formula & symmetry & case & theory & site-projected net spin of p character (PAW sphere) [electrons] \\
\hline
wurtzite ZnO & P63mc & Ag on Zn's site next to interstitial Li, charge +1, spin 1/2, about Cs symmetry, nucleus: O with 1 Li at 1.83 Å, 3 Zn at 1.98 to 2.03 Å and 1 Ag at 2.38 Å, 2.38 Å from the atom with the most spin, mean of 2 alike & HSE & 0.070 \\
monoclinic HfO$_2$ & P2$_1$/c & hafnium-site osmium, charge +1, spin 3/2, about C1 symmetry, nucleus: O with 1 Os at 1.95 Å and 2 Hf at 2.19 to 2.22 Å, 1.95 Å from the atom with the most spin & HSE & 0.116 \\
wurtzite AlN & P63mc & Ge on Al's site next to S on N's site, charge -1, spin 1/2, about Cs symmetry, nucleus: N with 4 Al at 1.81 to 2.03 Å, 2.57 Å from the atom with the most spin & HSE & 0.013 \\
wurtzite GaN & P63mc & W on Ga's site, charge +1, spin 1, about C3v symmetry, nucleus: N with 3 Ga at 1.98 Å and 1 W at 2.03 Å, 2.03 Å from the atom with the most spin & HSE & 0.015 \\
hexagonal La$_2$O$_3$ & P$\bar{3}$m1 & nitrogen-silicon pair (N$_\text{O}$–Si$_\text{La}$), charge +3, spin 1/2, on the O site with 4 La at a mean 2.39 Å, about C1 symmetry, nucleus: O with 1 N at 1.36 Å and 4 La at 2.71 to 3.03 Å, 1.36 Å from the atom with the most spin & HSE & 0.224 \\
α-Al$_2$O$_3$ & R$\bar{3}$c & carbon-calcium pair (C$_\text{O}$–Ca$_\text{Al}$), charge -1, spin 1, about C1 symmetry, nucleus: O with 4 Al at 1.85 to 2.01 Å, 2.63 Å from the atom with the most spin & HSE & 0.036 \\
zinc-blende BN & - & carbon-hydrogen pair (C$_\text{B}$–H$_\text{i}$), charge +1, spin 1/2, about C3v symmetry, nucleus: N with 4 B at 1.53 to 1.57 Å, 3.69 Å from the atom with the most spin, mean of 3 alike & HSE & 0.005 \\
monoclinic ZrO2 & P21/c & C on O's site next to Hf on Zr's site, charge +3, spin 1/2, on the O site with 3 Zr at a mean 2.09 Å, about C1 symmetry, nucleus: O with 4 Zr at 2.10 to 2.32 Å, 4.22 Å from the atom with the most spin & HSE & 0.010 \\